When a 2D sheet of triclinic vanadyl arsenate (No. 2) (2-layer slab) is calculated with LDA+U, the ionization potential is 8.59 eV.
When InBPAs (P3m1) is calculated with DFT-PBEsol, the density of states within about 0.4 eV of the Fermi energy is 0.103 states/eV per atom.
When rhombohedral ordered Na0.5Li0.5Ta0.5Nb0.5O3 (No. 146) is calculated with HSE06@PBE, the computed VBM–CBM gap is 5.09 eV.
When orthorhombic FeCoB2 (No. 31) is calculated with DFT-PBEsol, the density of states within about 0.2 eV of the Fermi energy is 0.631 states/eV per atom, the spin polarization ratio near the Fermi energy is -68.16 % and the maximum site-projected spin moment is 1.059 μB.
When BaZnOSe (Pm) is calculated with DFT-r2SCAN, the direction-averaged hole mass mh (harmonic mean) is 0.649 mₑ.
When an In dopant on a Ga site (In_Ga) in rhombohedral GaAlO3 (No. 161) (substituted fraction x = 1/8) is calculated with DFT-PBE (remark: doubtful: it includes the strain energy of another functional's geometry), the energy of substitution is 1.14 eV.
When monoclinic SnPtS2Se2 (No. 12) is calculated with PET-OMat-S+D3(BJ) (machine-learned potential), the bulk modulus K is 39 GPa.
We ran DFT-PBEsol on the (11-20) facet of hexagonal ordered W0.5Mo0.5C (No. 187) (8.7 Å thick layer) and found that its specific surface energy is 3.97 J/m^2.
We ran DFT-PBEsol on hexagonal TaSiC2 (No. 186) and found that its density of states within about 0.4 eV of the Fermi energy is 0.278 states/eV per atom.
We ran DFT-PBEsol on a Sb dopant on a Mg site (Sb_Mg) (site 1 of 2) in orthorhombic ordered Mg0.5Hg0.25Zn0.25O (No. 47) (doped with 12.5% antimony and biaxially strained by +1% in the (100) plane) and found that its density of states within about 0.4 eV of the Fermi energy is 0.045 states/eV per atom.
When a Sb dopant on a Se site (Sb_Se) (site 2 of 4) in triclinic RbKSe3 (No. 1) (substituted fraction x = 1/18) is calculated with DFT (LDA) (remark: doubtful: it includes the strain energy of another functional's geometry), the energy of substitution is 1.43 eV.
When a neutral P vacancy (next to 3 Al and 1 Ga) in GaAlP2 (R3m) (28-atom cell) is calculated with DFT-PBE, the mean radial shift ⟨Δr⟩ of the defect's first neighbours (negative if inward) is -0.183 angstrom and the max. displacement of host atoms is 0.205 angstrom.